Simulation summary

1. Ti₂V₂CN (C2/m, monoclinic), (100)-oriented surface, 10.2 Å film: GGA-PBEsol magnetic moment per atom 0.10 Bohr magnetons per atom
2. VSe₂ (vanadium(IV) selenide) (P-3m1, trigonal), ultrathin sheet, 4 layers: r²SCAN (remark: not the ground state) magnetic moment per atom 0.34 Bohr magnetons per atom
3. MnCo (P4/mmm, tetragonal): GGA-PBE magnetic moment per atom 0.44 Bohr magnetons per atom
4. NiFe (R-3m, rhombohedral), (10-10)-oriented surface, 5.8 Å film: GGA-PBE magnetic moment per atom 1.77 Bohr magnetons per atom
5. MoFeCuMg (P4mm, tetragonal), (110)-oriented surface, 7.5 Å film: RPBE magnetic moment per atom 0.65 Bohr magnetons per atom
6. Cu₂MnSiS₄ (Pmn2₁, orthorhombic): GGA-PBE magnetic moment per atom 0.62 Bohr magnetons per atom
7. L10 iron palladium, (110)-oriented surface, 5.7 Å film: GGA-PBEsol magnetic moment per atom 1.74 Bohr magnetons per atom
8. VNbO₄ (P-42₁m, tetragonal), (100)-oriented surface, 4.7 Å film: GGA-PBEsol magnetic moment per atom 0.33 Bohr magnetons per atom
9. Hf₂CrN₃ (P-3m1, trigonal), (10-10)-oriented surface, 11.0 Å film: RPBE magnetic moment per atom 0.21 Bohr magnetons per atom
10. Co₃Fe (Pm-3m, cubic), (111)-oriented surface, 6.0 Å film: GGA-PBEsol magnetic moment per atom 1.86 Bohr magnetons per atom
11. ReAg₂Cl₆ (R-3, rhombohedral), ultrathin sheet, 2 layers: LDA magnetic moment per atom 0.33 Bohr magnetons per atom
12. Ag, (0001) film, about 14 Å thick, with Fe for the outermost Ag: GGA-PBE (remark: doubtful) magnetic moment per atom 1.03 Bohr magnetons per atom